Ag₃VSe₂S₂ (Cmm2, #35) / r2SCAN+rVV10 / zz component of the S electric-field-gradient tensor in its principal axis system: -1.53 ×10²¹ V/m² / EFG asymmetry (S): 0.04 / abs(CQ) for S: 2.57 MHz / highest nuclear quadrupole resonance frequency of sulfur: 1.29 MHz
NaInGa2Br8 (P-3) / r2SCAN+rVV10 / zz component of the Na electric-field-gradient tensor in its principal axis system: -0.20 ×10²¹ V/m² / EFG asymmetry (Na): 0.00 / abs(CQ) for Na: 0.513 MHz / highest nuclear quadrupole resonance frequency of sodium: 0.257 MHz / zz component of the In electric-field-gradient tensor in its principal axis system: -0.06 ×10²¹ V/m² / EFG asymmetry (In): 0.00